Calculated properties

Within transition-state theory on PBE0-D3(BJ), the gas-phase reaction Ti(NMe2)3(OMe) → TiH(NMe2)3 + HCHO (remark: not checked against measurements; the saddle lies below the separated products) is found to have a lg(k∞/s⁻¹) at T = 200 °C of -15.1, a lg(k∞/s⁻¹) at T = 300 °C of -10.3 and a lg(k∞/s⁻¹) at T = 400 °C of -6.8. Within transition-state theory on ωB97M-V//PBE0-D3(BJ), the gas-phase reaction SbH2(NH2) → SbH + NH3 (remark: not checked against measurements; the products need a change of spin) is found to have a lg(k∞/s⁻¹) at T = 200 °C of -8.2, a lg(k∞/s⁻¹) at T = 300 °C of -4.4 and a lg(k∞/s⁻¹) at T = 400 °C of -1.7. Within transition-state theory on PBE0-D3(BJ), the gas-phase reaction AlCl2(OiPr) → AlCl2(OH) + propene (remark: not checked against measurements) is found to have a lg(k∞/s⁻¹) at T = 200 °C of -13.0, a lg(k∞/s⁻¹) at T = 300 °C of -8.3 and a lg(k∞/s⁻¹) at T = 400 °C of -4.9. Within transition-state theory on r2SCAN-D4//PBE0-D3(BJ), the gas-phase reaction SiHMe(OEt)2 → SiH2Me(OEt) + MeCHO (remark: not checked against measurements) is found to have a lg(k∞/s⁻¹) at T = 200 °C of -16.1, a lg(k∞/s⁻¹) at T = 300 °C of -11.0 and a lg(k∞/s⁻¹) at T = 400 °C of -7.4. the gas-phase reaction ZnCl(StBu) → ZnCl(SH) + Me2C=CH2 was studied in transition-state theory on ωB97M-V//PBE0-D3(BJ) (remark: not checked against measurements), where its lg(k∞/s⁻¹) at T = 200 °C equals -10.3, its lg(k∞/s⁻¹) at T = 300 °C equals -5.9 and its lg(k∞/s⁻¹) at T = 400 °C equals -2.9. Within transition-state theory on PBE0-D3(BJ), the gas-phase reaction Hf(tBu)4 → HfH(tBu)3 + Me2C=CH2 (remark: not checked against measurements) is found to have a lg(k∞/s⁻¹) at T = 200 °C of -4.4, a lg(k∞/s⁻¹) at T = 300 °C of -1.3 and a lg(k∞/s⁻¹) at T = 400 °C of 0.9. the gas-phase reaction Si(NMe2)3(OEt) → Si(NMe2)3(OH) + C2H4 was studied in transition-state theory on ωB97M(2)//PBE0-D3(BJ) (remark: not checked against measurements), where its lg(k∞/s⁻¹) at T = 200 °C equals -16.4, its lg(k∞/s⁻¹) at T = 300 °C equals -11.1 and its lg(k∞/s⁻¹) at T = 400 °C equals -7.4. the gas-phase reaction SnH3(NEtMe) → SnH2 + HNEtMe was studied in transition-state theory on PBE0-D3(BJ) (remark: not checked against measurements), where its lg(k∞/s⁻¹) at T = 200 °C equals -5.9, its lg(k∞/s⁻¹) at T = 300 °C equals -2.5 and its lg(k∞/s⁻¹) at T = 400 °C equals -0.2.